When the gas-phase reaction NiCl2(py) → NiCl2 + pyridine (py: pyridine) is calculated with CCSD(T)//PBE0-D3(BJ) (remark: the program warned about an electronic state), the DH_298 (bond dissociation enthalpy) is 141.5 kJ mol⁻¹.
We ran CCSD(T)//PBE0-D3(BJ) on the gas-phase reaction TaCl4(O2CH) → TaCl4 + O2CH (remark: not checked against measurements; a large T1 diagnostic; the program warned about an electronic state) and found that its DH_298 (bond dissociation enthalpy) is 419.8 kJ mol⁻¹.